Calculated properties

When Li$_2$MgCl$_2$Br$_2$ (space group Cmmm, No. 65) is calculated with LDA, the formation energy from the elements is -1.9 eV atom⁻¹.

When In$_3$CdBi (space group P2$_1$/m, No. 11) is calculated with HSE06, the formation energy from the elements is 0.0 eV atom⁻¹.

We ran PBEsol on HfHgS$_2$ (space group R-3m, No. 166) and found that its formation energy from the elements is -1.2 eV atom⁻¹.

When CsInCdCl$_6$ (space group P312, No. 149) is calculated with MS1, the formation energy from the elements is -1.4 eV atom⁻¹.

When PdAgSn$_6$ (space group P-1, No. 2) is calculated with SOGGA (remark: doubtful: it includes the strain energy of another functional's geometry), the formation energy from the elements is -0.2 eV atom⁻¹.

We ran r2SCAN on Tl$_4$SiC$_4$ (space group P6$_3$mc, No. 186) and found that its formation energy from the elements is 1.4 eV atom⁻¹.

We ran r2SCAN on Cs$_2$MoOCl$_5$ (space group I4mm, No. 107) and found that its formation energy from the elements is -1.9 eV atom⁻¹.

We ran PBEsol on Pt$_2$NiAg$_3$ (space group C2/m, No. 12) and found that its formation energy from the elements is 0.0 eV atom⁻¹.

We ran PBEsol on NbCo4Ti5 (space group P4/mmm) and found that its formation energy from the elements is -0.3 eV atom⁻¹.

We ran PBEsol on Sr$_2$Zn$_2$SiGe (space group P-6m2, No. 187) and found that its formation energy from the elements is -0.5 eV atom⁻¹.

When Al8P3Sb5 (space group P3m1) is calculated with HSE06 (remark: doubtful: it includes the strain energy of another functional's geometry), the formation energy from the elements is -0.4 eV atom⁻¹.

We ran HSE06 on CsRbCa2As2 (space group P4mm) and found that its formation energy from the elements is -1.0 eV atom⁻¹.